Relaxed structures from a DFT study of CC(O)CHC(O)O adsorbed on Rh(100)

They can include metastable forms and reference structures, such as a clean host or a free molecule. Learned potentials proposed many of the starting structures, and made any amorphous part.

A slab (C4HO3Rh80), relaxed in rev-vdW-DF2 with the first 48 atoms held:
88
Lattice="10.7803 0 0 0 10.7803 0 0 0 25" pbc="T T F"
Rh 0 0 6
Rh 2.695 0 6
Rh 5.39 0 6
Rh 8.085 0 6
Rh 0 2.695 6
Rh 2.695 2.695 6
Rh 5.39 2.695 6
Rh 8.085 2.695 6
Rh 0 5.39 6
Rh 2.695 5.39 6
Rh 5.39 5.39 6
Rh 8.085 5.39 6
Rh 0 8.085 6
Rh 2.695 8.085 6
Rh 5.39 8.085 6
Rh 8.085 8.085 6
Rh 1.347 1.347 7.906
Rh 4.043 1.347 7.906
Rh 6.738 1.347 7.906
Rh 9.433 1.347 7.906
Rh 1.347 4.043 7.906
Rh 4.043 4.043 7.906
Rh 6.738 4.043 7.906
Rh 9.433 4.043 7.906
Rh 1.347 6.738 7.906
Rh 4.043 6.738 7.906
Rh 6.738 6.738 7.906
Rh 9.433 6.738 7.906
Rh 1.347 9.433 7.906
Rh 4.043 9.433 7.906
Rh 6.738 9.433 7.906
Rh 9.433 9.433 7.906
Rh 0 0 9.811
Rh 2.695 0 9.811
Rh 5.39 0 9.811
Rh 8.085 0 9.811
Rh 0 2.695 9.811
Rh 2.695 2.695 9.811
Rh 5.39 2.695 9.811
Rh 8.085 2.695 9.811
Rh 0 5.39 9.811
Rh 2.695 5.39 9.811
Rh 5.39 5.39 9.811
Rh 8.085 5.39 9.811
Rh 0 8.085 9.811
Rh 2.695 8.085 9.811
Rh 5.39 8.085 9.811
Rh 8.085 8.085 9.811
Rh 4.022 1.328 11.743
Rh 9.441 1.344 11.732
Rh 6.732 1.354 11.709
Rh 1.337 4.044 11.738
Rh 4.045 4.035 11.708
Rh 6.734 4.045 11.72
Rh 9.439 4.056 11.732
Rh 1.337 6.735 11.711
Rh 6.733 6.732 11.726
Rh 9.429 6.737 11.732
Rh 4.029 6.753 11.739
Rh 1.356 9.445 11.737
Rh 4.05 9.437 11.713
Rh 6.741 9.433 11.714
Rh 9.448 9.437 11.742
Rh 1.338 1.339 11.751
Rh 5.41 0.003 13.543
Rh 8.056 0.009 13.542
Rh 2.705 2.699 13.549
Rh 5.389 2.696 13.548
Rh 8.071 2.696 13.547
Rh 10.77 2.706 13.546
Rh 5.383 5.379 13.545
Rh 8.065 5.383 13.547
Rh 5.41 8.088 13.541
Rh 8.066 8.089 13.535
Rh 2.746 0.029 13.617
Rh 10.712 0.066 13.644
Rh 2.708 5.348 13.624
Rh 10.706 8.101 13.648
Rh 10.733 5.319 13.741
Rh 2.755 8.048 13.695
C 1.562 6.696 14.492
O 2.23 9.434 15.243
C 0.556 6.906 15.523
C 0.933 9.47 15.56
O 0.358 10.613 15.69
O 10.624 5.855 15.826
C 0.15 8.262 15.819
H 10.006 8.408 16.381

A slab (C4HO3Rh80), relaxed in rev-vdW-DF2 with the first 48 atoms held:
88
Lattice="10.7803 0 0 0 10.7803 0 0 0 25" pbc="T T F"
Rh 0 0 6
Rh 2.695 0 6
Rh 5.39 0 6
Rh 8.085 0 6
Rh 0 2.695 6
Rh 2.695 2.695 6
Rh 5.39 2.695 6
Rh 8.085 2.695 6
Rh 0 5.39 6
Rh 2.695 5.39 6
Rh 5.39 5.39 6
Rh 8.085 5.39 6
Rh 0 8.085 6
Rh 2.695 8.085 6
Rh 5.39 8.085 6
Rh 8.085 8.085 6
Rh 1.347 1.347 7.906
Rh 4.043 1.347 7.906
Rh 6.738 1.347 7.906
Rh 9.433 1.347 7.906
Rh 1.347 4.043 7.906
Rh 4.043 4.043 7.906
Rh 6.738 4.043 7.906
Rh 9.433 4.043 7.906
Rh 1.347 6.738 7.906
Rh 4.043 6.738 7.906
Rh 6.738 6.738 7.906
Rh 9.433 6.738 7.906
Rh 1.347 9.433 7.906
Rh 4.043 9.433 7.906
Rh 6.738 9.433 7.906
Rh 9.433 9.433 7.906
Rh 0 0 9.811
Rh 2.695 0 9.811
Rh 5.39 0 9.811
Rh 8.085 0 9.811
Rh 0 2.695 9.811
Rh 2.695 2.695 9.811
Rh 5.39 2.695 9.811
Rh 8.085 2.695 9.811
Rh 0 5.39 9.811
Rh 2.695 5.39 9.811
Rh 5.39 5.39 9.811
Rh 8.085 5.39 9.811
Rh 0 8.085 9.811
Rh 2.695 8.085 9.811
Rh 5.39 8.085 9.811
Rh 8.085 8.085 9.811
Rh 1.352 1.344 11.726
Rh 4.048 1.342 11.725
Rh 6.749 1.354 11.745
Rh 9.434 1.357 11.748
Rh 1.331 4.025 11.742
Rh 4.04 4.049 11.712
Rh 6.747 4.04 11.735
Rh 1.358 6.729 11.708
Rh 4.041 6.743 11.725
Rh 6.734 6.74 11.716
Rh 9.436 6.734 11.719
Rh 1.335 9.441 11.743
Rh 4.04 9.43 11.734
Rh 6.74 9.44 11.731
Rh 9.43 9.441 11.704
Rh 9.426 4.037 11.751
Rh 2.702 0 13.546
Rh 2.714 2.699 13.543
Rh 5.365 2.705 13.545
Rh 0.01 5.402 13.547
Rh 5.385 5.399 13.547
Rh 8.076 5.429 13.545
Rh 5.393 8.079 13.549
Rh 5.38 10.779 13.548
Rh 0.052 2.734 13.607
Rh 8.025 2.755 13.627
Rh 2.698 5.393 13.55
Rh 0.001 8.055 13.613
Rh 2.691 8.075 13.551
Rh 8.093 8.092 13.605
Rh 0.016 10.711 13.682
Rh 8.03 10.767 13.702
C 9.494 9.328 14.536
O 10.355 1.394 15.211
C 9.054 1.426 15.54
O 8.465 2.565 15.649
C 8.348 0.191 15.829
C 9.105 9.673 15.945
H 7.449 0.303 16.442
O 9.225 8.995 16.944

A slab (C4HO3Rh80), relaxed in rev-vdW-DF2 with the first 48 atoms held:
88
Lattice="10.7803 0 0 0 10.7803 0 0 0 25" pbc="T T F"
Rh 0 0 6
Rh 2.695 0 6
Rh 5.39 0 6
Rh 8.085 0 6
Rh 0 2.695 6
Rh 2.695 2.695 6
Rh 5.39 2.695 6
Rh 8.085 2.695 6
Rh 0 5.39 6
Rh 2.695 5.39 6
Rh 5.39 5.39 6
Rh 8.085 5.39 6
Rh 0 8.085 6
Rh 2.695 8.085 6
Rh 5.39 8.085 6
Rh 8.085 8.085 6
Rh 1.347 1.347 7.906
Rh 4.043 1.347 7.906
Rh 6.738 1.347 7.906
Rh 9.433 1.347 7.906
Rh 1.347 4.043 7.906
Rh 4.043 4.043 7.906
Rh 6.738 4.043 7.906
Rh 9.433 4.043 7.906
Rh 1.347 6.738 7.906
Rh 4.043 6.738 7.906
Rh 6.738 6.738 7.906
Rh 9.433 6.738 7.906
Rh 1.347 9.433 7.906
Rh 4.043 9.433 7.906
Rh 6.738 9.433 7.906
Rh 9.433 9.433 7.906
Rh 0 0 9.811
Rh 2.695 0 9.811
Rh 5.39 0 9.811
Rh 8.085 0 9.811
Rh 0 2.695 9.811
Rh 2.695 2.695 9.811
Rh 5.39 2.695 9.811
Rh 8.085 2.695 9.811
Rh 0 5.39 9.811
Rh 2.695 5.39 9.811
Rh 5.39 5.39 9.811
Rh 8.085 5.39 9.811
Rh 0 8.085 9.811
Rh 2.695 8.085 9.811
Rh 5.39 8.085 9.811
Rh 8.085 8.085 9.811
Rh 9.43 1.336 11.705
Rh 1.356 1.355 11.738
Rh 4.046 1.353 11.742
Rh 6.73 1.356 11.731
Rh 1.37 4.039 11.722
Rh 6.743 4.041 11.742
Rh 9.435 4.044 11.714
Rh 1.348 6.739 11.727
Rh 4.041 6.726 11.736
Rh 6.725 6.723 11.741
Rh 9.426 6.747 11.709
Rh 1.346 9.436 11.735
Rh 4.039 9.43 11.727
Rh 6.742 9.43 11.714
Rh 9.436 9.434 11.725
Rh 4.057 4.036 11.751
Rh 8.117 2.682 13.537
Rh 8.112 5.402 13.54
Rh 2.693 8.087 13.549
Rh 5.392 8.105 13.548
Rh 8.091 8.087 13.55
Rh 10.772 8.085 13.546
Rh 2.693 10.765 13.545
Rh 5.398 10.761 13.547
Rh 8.089 10.775 13.549
Rh 10.77 0.008 13.55
Rh 5.471 2.635 13.607
Rh 10.743 2.708 13.622
Rh 10.774 5.398 13.6
Rh 5.407 5.468 13.621
Rh 2.613 2.666 13.694
Rh 2.7 5.421 13.697
C 1.214 4.03 14.535
O 5.184 4.112 15.247
C 3.923 3.889 15.579
O 3.512 2.68 15.661
C 2.995 5.005 15.79
C 1.567 4.543 15.92
H 3.337 5.854 16.392
O 0.811 4.719 16.854
